Computed values

Calculations on monoclinic Zr4Co2In4Sn (space group P2/m) with DFT-r2SCAN yield a sizes of spin moments (with spin-orbit coupling, Co) of 1.22 μB.

With r2SCAN+rVV10, we obtain for triclinic HgInAlTe2Se2 (space group P1) an energy of formation of -0.55 eV/atom.

With DFT-r2SCAN, we obtain for orthorhombic Sc2C (space group Cmcm) (remark: elastically unstable) an elastic constant (C11) of 205 GPa, an elastic constant (C12) of 21.1 GPa, an elastic constant (C13) of 37.3 GPa, an elastic constant (C22) of 101 GPa, an elastic constant (C23) of 52.2 GPa and an elastic constant (C33) of 191 GPa.

Calculations on hexagonal Ba2Ag6Ga3 (space group P-62m) with DFT-r2SCAN yield an electrons per atom (filled shells, Ba 5p) of 6.0, a band centre from the Fermi level (filled shells, Ba 5p) of -13.67 eV, an electrons per atom (filled shells, Ag 4d) of 9.8, a band centre from the Fermi level (filled shells, Ag 4d) of -4.91 eV, an electrons per atom (filled shells, Ga 4s) of 1.6 and a band centre from the Fermi level (filled shells, Ga 4s) of -6.16 eV.

Calculations on monoclinic Ca2Ir2GaGe3 (space group Cm) with DFT-r2SCAN yield a reflectance (450 nm) of 41 %, a reflectance (550 nm) of 47 %, a reflectance (633 nm) of 49 % and a reflectance (650 nm) of 50 %.

Calculations on TlPuSe2 (space group P63/mmc) with r2SCAN+rVV10 shifted to the HSE06 gap yield a refractive index at long wavelengths of 2.59, an electronic permittivity of 6.71, a refractive index at 589 nm of 2.79, a birefringence at long wavelengths of 0.110, a birefringence at 589 nm of 0.227 and an onset of direct absorption at 1 per μm of 2.55 eV.

With DFT-HSE06, we obtain for AgGa5Te8 (space group C2) a theoretical least direct gap of 0.73 eV, a theoretical band gap with spin-orbit coupling of 0.52 eV and a theoretical least direct gap with spin-orbit coupling of 0.52 eV.

Calculations on SrIr2Sb2 (space group C2/m) with DFT-r2SCAN yield a permittivity at 633 nm (ε1) of 7.6 and a permittivity at 633 nm (ε2) of 15.

Calculations on orthorhombic Pd2Pt3In (space group Fddd) with DFT-r2SCAN yield an energy of formation of -0.34 eV/atom.

Calculations on Mg4In2Ga (space group Cmcm) with DFT-r2SCAN yield a mean Bader charge (Mg) of 1.42 e, a mean Bader charge (In) of -1.72 e and a mean Bader charge (Ga) of -2.24 e.

Calculations on tetragonal MnRh4Zn2Ge (space group P4/mmm) with DFT-r2SCAN yield a theoretical band gap of 0.00 eV.

Calculations on orthorhombic LaPdPt (space group Cmcm) with DFT-r2SCAN yield a mean Bader basin volume (La) of 20.3 Å³, a mean Bader basin volume (Pd) of 19.9 Å³ and a mean Bader basin volume (Pt) of 22.9 Å³.